First-principles data

LDA gives monoclinic In3Bi2SbS6 (Cm, monoclinic) (remark: doubtful: the cell and its end members may not have kept one structure) an energy of mixing from InBiS2 and InSbS2 in the R3m structure of -0.748 meV/atom.